{"compound": "wurtzite-structure ZnO with 8.33% of its cation sites occupied by Ca", "system": "(0001) film at +3% biaxial strain, one quasi-random Zn44Ca4O48 cell, uniform polarization reversal through the layered hexagonal structure", "method": "r²SCAN+rVV10", "remark": "not checked against measurements", "switching barrier [meV per formula unit]": 92.0, "energy of the reversed state relative to the start, with the dopants left in place [meV per formula unit]": 0.1, "spontaneous polarization (half the charge switched along c) [μC/cm²]": 66.2}
{"compound": "silicon-doped wurtzite Al0.75Sc0.25N (6.25% of the cation sites) with 2.08% compensating cation vacancies", "system": "(0001) film at +3% biaxial strain, one quasi-random Al32Sc12Si3N48 cell, lowest unconstrained path found for polarization reversal in 48 formula units", "method": "r²SCAN+rVV10", "remark": "not checked against measurements", "switching barrier [meV per formula unit]": 49.0}
{"compound": "scandium-doped wurtzite Zn0.67Mg0.33O (4.17% of the cation sites) with 2.08% compensating cation vacancies", "system": "stress-free, one quasi-random Zn29Mg16Sc2O48 cell, lowest unconstrained path found for polarization reversal in 48 formula units", "method": "r²SCAN+rVV10", "remark": "not checked against measurements", "switching barrier [meV per formula unit]": 21.9}
{"compound": "Sr-Zr co-doped wurtzite AlN with 4.17% Sr and 4.17% Zr on the cation sites", "system": "stress-free, one quasi-random Al44Sr2Zr2N48 cell, lowest unconstrained path found for polarization reversal in 48 formula units", "method": "r²SCAN+rVV10", "remark": "not checked against measurements", "switching barrier [meV per formula unit]": 77.3}
{"compound": "wurtzite Zn0.67Mg0.33O with Se on 4.17% of the anion sites", "system": "stress-free, one quasi-random Zn32Mg16O46Se2 cell, uniform polarization reversal through the layered hexagonal structure", "method": "DFT (PBEsol)", "remark": "not checked against measurements", "switching barrier [meV per formula unit]": 84.8, "energy of the reversed state relative to the start, with the dopants left in place [meV per formula unit]": 9.6, "spontaneous polarization (half the charge switched along c) [μC/cm²]": 79.8}
{"compound": "polar orthorhombic (Pca21) HfO2 with Sc on 6.25% of the cation sites and V on 6.25% of the cation sites", "system": "stress-free, one quasi-random Hf28Sc2V2O64 cell, lowest unconstrained path found for polarization reversal in 32 formula units", "method": "HSE06 on r²SCAN+rVV10 geometries", "remark": "not checked against measurements", "switching barrier [meV per formula unit]": 19.0}
{"compound": "polar orthorhombic (Pca21) Hf0.5Zr0.5O2 with Sr on 6.25% of the cation sites and compensating vacancies on 3.12% of the O sites", "system": "(001) film at 0% biaxial strain, one quasi-random Hf15Zr15Sr2O62 cell, lowest unconstrained path found for polarization reversal in 32 formula units", "method": "DFT-LDA", "remark": "not checked against measurements", "switching barrier [meV per formula unit]": 24.9}
{"compound": "polar o-HfO2 co-doped on the cation sublattice with La (6.25%) and Nb (6.25%)", "system": "(001) film at 0% biaxial strain, one quasi-random Hf28La2Nb2O64 cell, uniform polarization reversal through the tetragonal structure", "method": "DFT (PBEsol)", "remark": "not checked against measurements", "switching barrier [meV per formula unit]": 51.6, "energy of the reversed state relative to the start, with the dopants left in place [meV per formula unit]": -5.6, "spontaneous polarization (half the charge switched along c) [μC/cm²]": 51.9}
{"compound": "N/H anion-codoped Pca21 ZrO2, N on 1.56% and H on 1.56% of the anion sublattice", "system": "stress-free, Zr32O62NH cell, uniform polarization reversal with the polar and spacer layers swapping roles", "method": "DFT-LDA", "remark": "not checked against measurements", "switching barrier [meV per formula unit]": 46.9, "energy of the reversed state relative to the start, with the dopants left in place [meV per formula unit]": 18.6, "spontaneous polarization (half the charge switched along c) [μC/cm²]": 56.1}
{"compound": "polar orthorhombic (Pca21) ZrO2 with Al on 12.5% of the cation sites and compensating vacancies on 3.12% of the O sites", "system": "(111) film at +2% biaxial strain, one quasi-random Zr28Al4O62 cell, uniform polarization reversal with oxygen crossing the cation planes, through Pbcm", "method": "DFT-LDA", "remark": "not checked against measurements; the polar phase is strongly distorted", "switching barrier [meV per formula unit]": 144.5, "energy of the reversed state relative to the start, with the dopants left in place [meV per formula unit]": 19.3, "spontaneous polarization (half the charge switched along c) [μC/cm²]": 81.6}
{"compound": "polar orthorhombic (Pca21) HfO2 with Al on 3.12% of the cation sites and V on 3.12% of the cation sites", "system": "stress-free, one quasi-random Hf30AlVO64 cell, uniform polarization reversal with the polar and spacer layers swapping roles", "method": "HSE06 on r²SCAN+rVV10 geometries", "remark": "not checked against measurements; may be too low, as this method's own top may lie elsewhere", "switching barrier [meV per formula unit]": 14.8}
{"compound": "Sr-Ge co-doped wurtzite AlN with 8.33% Sr and 8.33% Ge on the cation sites", "system": "stress-free, one quasi-random Al40Sr4Ge4N48 cell, uniform polarization reversal through the layered hexagonal structure", "method": "DFT-LDA", "remark": "not checked against measurements", "switching barrier [meV per formula unit]": 275.5, "energy of the reversed state relative to the start, with the dopants left in place [meV per formula unit]": 5.2, "spontaneous polarization (half the charge switched along c) [μC/cm²]": 131.6}
{"compound": "polar orthorhombic (Pca21) ZrO2 with Eu on 6.25% of the cation sites and compensating vacancies on 1.56% of the O sites", "system": "stress-free, one quasi-random Zr30Eu2O63 cell, uniform polarization reversal with oxygen crossing the cation planes, through Pbcm", "method": "r²SCAN+rVV10", "remark": "not checked against measurements", "switching barrier [meV per formula unit]": 144.1, "energy of the reversed state relative to the start, with the dopants left in place [meV per formula unit]": 17.9, "spontaneous polarization (half the charge switched along c) [μC/cm²]": 67.9}
{"compound": "polar orthorhombic (Pca21) ZrO2 with Nd on 6.25% of the cation sites and compensating vacancies on 1.56% of the O sites", "system": "(001) film at -2% biaxial strain, one quasi-random Zr30Nd2O63 cell, lowest unconstrained path found for polarization reversal in 32 formula units", "method": "r²SCAN+rVV10", "remark": "not checked against measurements", "switching barrier [meV per formula unit]": 27.3}
{"compound": "polar o-HfO2 co-doped on the cation sublattice with Al (6.25%) and Nb (6.25%)", "system": "(001) film at -2% biaxial strain, one quasi-random Hf28Al2Nb2O64 cell, uniform polarization reversal with oxygen crossing the cation planes, through Pbcm", "method": "DFT-LDA", "remark": "not checked against measurements", "switching barrier [meV per formula unit]": 135.2, "energy of the reversed state relative to the start, with the dopants left in place [meV per formula unit]": 1.4, "spontaneous polarization (half the charge switched along c) [μC/cm²]": 70.9}
{"compound": "polar orthorhombic (Pca21) Hf0.25Zr0.75O2 with Al on 6.25% of the cation sites and compensating vacancies on 1.56% of the O sites", "system": "stress-free, one quasi-random Zr23Hf7Al2O63 cell, uniform polarization reversal with oxygen crossing the cation planes, through Pbcm", "method": "DFT (PBEsol)", "remark": "not checked against measurements", "switching barrier [meV per formula unit]": 132.6, "energy of the reversed state relative to the start, with the dopants left in place [meV per formula unit]": 11.8, "spontaneous polarization (half the charge switched along c) [μC/cm²]": 72.1}